First-principles data

r2SCAN predicts that Ti3Ni (No. 123) has a (ρλ)_ab of 10.35 10⁻¹⁶ Ω m² and a ρλ along the c-axis of 13.58 10⁻¹⁶ Ω m².
r2SCAN gives CaPdAuAg (No. 119) a (ρλ)_ab of 16.43 10⁻¹⁶ Ω m² and a ρλ along the c-axis of 13.43 10⁻¹⁶ Ω m².
r2SCAN predicts that MgHfZrAg (No. 99) has a (ρλ)_ab of 19.85 10⁻¹⁶ Ω m² and a ρλ along the c-axis of 19.73 10⁻¹⁶ Ω m².
r2SCAN gives PtAl3 (No. 164) (constrained to the CuAl3 lattice) a (ρλ)_ab of 9.199 10⁻¹⁶ Ω m² and a ρλ along the c-axis of 6.750 10⁻¹⁶ Ω m².
r2SCAN gives HfSn2 (I4/mmm) (on the lattice of NbSn2) a (ρλ)_ab of 8.843 10⁻¹⁶ Ω m² and a ρλ along the c-axis of 9.108 10⁻¹⁶ Ω m².
r2SCAN gives BaLa3 (No. 123) a (ρλ)_ab of 14.08 10⁻¹⁶ Ω m² and a ρλ along the c-axis of 19.72 10⁻¹⁶ Ω m².
PBEsol gives Sc2HfSnC (No. 123) a (ρλ)_ab of 15.90 10⁻¹⁶ Ω m², a ρλ along the c-axis of 15.59 10⁻¹⁶ Ω m², a ν (Hill average) of 0.213, a longitudinal wave speed c_L in a polycrystal of 5.710 km/s, a speed of sound (shear waves, polycrystal) of 3.448 km/s and an elastic-constant Debye temperature T_D of 434.4 K.
PBEsol gives ZnTaN2 (P4/mmm) (on the lattice of MgTaN2) a (ρλ)_ab of 10.41 10⁻¹⁶ Ω m² and a ρλ along the c-axis of 12.35 10⁻¹⁶ Ω m².
r2SCAN gives BaPdSn2 (No. 166) a (ρλ)_ab of 18.40 10⁻¹⁶ Ω m² and a ρλ along the c-axis of 40.91 10⁻¹⁶ Ω m².
PBEsol predicts that MgYLa2O (No. 123) has a (ρλ)_ab of 11.69 10⁻¹⁶ Ω m², a ρλ along the c-axis of 13.77 10⁻¹⁶ Ω m², a ν (Hill average) of 0.264, a longitudinal wave speed c_L in a polycrystal of 4.493 km/s, a speed of sound (shear waves, polycrystal) of 2.545 km/s and an elastic-constant Debye temperature T_D of 290.3 K.
r2SCAN gives Ta2VPt (No. 123) a (ρλ)_ab of 8.142 10⁻¹⁶ Ω m² and a ρλ along the c-axis of 11.16 10⁻¹⁶ Ω m².
PBEsol gives Ti2GaSb3 (No. 115) a (ρλ)_ab of 14.71 10⁻¹⁶ Ω m², a ρλ along the c-axis of 82.60 10⁻¹⁶ Ω m², a ν (Hill average) of 0.202, a longitudinal wave speed c_L in a polycrystal of 5.220 km/s, a speed of sound (shear waves, polycrystal) of 3.192 km/s and an elastic-constant Debye temperature T_D of 388.4 K.
PBEsol gives BaMg2InGa (No. 107) a (ρλ)_ab of 19.62 10⁻¹⁶ Ω m², a ρλ along the c-axis of 14.04 10⁻¹⁶ Ω m², a ν (Hill average) of 0.224, a longitudinal wave speed c_L in a polycrystal of 4.040 km/s, a speed of sound (shear waves, polycrystal) of 2.410 km/s and an elastic-constant Debye temperature T_D of 264.7 K.
PBEsol gives CuAs (No. 164) a (ρλ)_ab of 9.354 10⁻¹⁶ Ω m² and a ρλ along the c-axis of 17.90 10⁻¹⁶ Ω m².
PBEsol predicts that Cu3Pt (No. 139) has a (ρλ)_ab of 10.16 10⁻¹⁶ Ω m² and a ρλ along the c-axis of 8.137 10⁻¹⁶ Ω m².
r2SCAN gives Y2MgAl (P4/mmm) (on the lattice of Y2ZnAl) a (ρλ)_ab of 22.52 10⁻¹⁶ Ω m² and a ρλ along the c-axis of 23.20 10⁻¹⁶ Ω m².
LDA predicts that YTaN2 (No. 166) has a (ρλ)_ab of 9.091 10⁻¹⁶ Ω m² and a ρλ along the c-axis of 14.37 10⁻¹⁶ Ω m².
PBEsol predicts that Mg2AuCu3 (No. 166) has a (ρλ)_ab of 9.174 10⁻¹⁶ Ω m², a ρλ along the c-axis of 9.290 10⁻¹⁶ Ω m², a ν (Hill average) of 0.330, a longitudinal wave speed c_L in a polycrystal of 4.546 km/s, a speed of sound (shear waves, polycrystal) of 2.292 km/s and an elastic-constant Debye temperature T_D of 310.1 K.
r2SCAN predicts that HfRu2Ti (No. 123) (constrained to the HfRu2In lattice) has a (ρλ)_ab of 20.98 10⁻¹⁶ Ω m² and a ρλ along the c-axis of 21.73 10⁻¹⁶ Ω m².
PBEsol gives PdAg (No. 187) a (ρλ)_ab of 7.449 10⁻¹⁶ Ω m², a ρλ along the c-axis of 12.74 10⁻¹⁶ Ω m² and an energy relative to the CuPt-type phase of 13.65 meV atom⁻¹.
r2SCAN gives CaScS2 (P4/mmm) a (ρλ)_ab of 15.83 10⁻¹⁶ Ω m² and a ρλ along the c-axis of 17.15 10⁻¹⁶ Ω m².
PBEsol gives LuAg2 (No. 139) a (ρλ)_ab of 14.97 10⁻¹⁶ Ω m² and a ρλ along the c-axis of 17.58 10⁻¹⁶ Ω m².
r2SCAN gives NbAl3 (No. 123) a (ρλ)_ab of 8.949 10⁻¹⁶ Ω m² and a ρλ along the c-axis of 15.02 10⁻¹⁶ Ω m².
PBEsol predicts that VGe2 (No. 139) has a (ρλ)_ab of 11.66 10⁻¹⁶ Ω m² and a ρλ along the c-axis of 16.16 10⁻¹⁶ Ω m².
PBEsol gives SrRh3Zn2 (P6/mmm) a (ρλ)_ab of 14.14 10⁻¹⁶ Ω m², a ρλ along the c-axis of 12.70 10⁻¹⁶ Ω m², a ν (Hill average) of 0.315, a longitudinal wave speed c_L in a polycrystal of 4.908 km/s, a speed of sound (shear waves, polycrystal) of 2.550 km/s and an elastic-constant Debye temperature T_D of 330.1 K.
PBEsol predicts that InZr2Ti (No. 123) has a (ρλ)_ab of 10.59 10⁻¹⁶ Ω m² and a ρλ along the c-axis of 16.03 10⁻¹⁶ Ω m².
PBEsol gives ZrRh2Pd (No. 123) (constrained to the TiRh2Pd lattice) a (ρλ)_ab of 7.358 10⁻¹⁶ Ω m² and a ρλ along the c-axis of 8.224 10⁻¹⁶ Ω m².
r2SCAN gives TaRhAu2 (No. 123) a (ρλ)_ab of 9.801 10⁻¹⁶ Ω m² and a ρλ along the c-axis of 8.204 10⁻¹⁶ Ω m².
PBEsol predicts that AgGa (No. 166) has a (ρλ)_ab of 6.497 10⁻¹⁶ Ω m² and a ρλ along the c-axis of 10.56 10⁻¹⁶ Ω m².
PBEsol gives MoAgPt (No. 107) a (ρλ)_ab of 8.550 10⁻¹⁶ Ω m², a ρλ along the c-axis of 14.09 10⁻¹⁶ Ω m², a ν (Hill average) of 0.304, a longitudinal wave speed c_L in a polycrystal of 4.854 km/s, a speed of sound (shear waves, polycrystal) of 2.574 km/s and an elastic-constant Debye temperature T_D of 343.6 K.
PBEsol predicts that TaZnGaGe (No. 119) has a (ρλ)_ab of 14.02 10⁻¹⁶ Ω m², a ρλ along the c-axis of 24.05 10⁻¹⁶ Ω m², a ν (Hill average) of 0.272, a longitudinal wave speed c_L in a polycrystal of 4.816 km/s, a speed of sound (shear waves, polycrystal) of 2.694 km/s and an elastic-constant Debye temperature T_D of 359.5 K.
r2SCAN gives La2InTe (No. 123) a (ρλ)_ab of 22.86 10⁻¹⁶ Ω m² and a ρλ along the c-axis of 19.37 10⁻¹⁶ Ω m².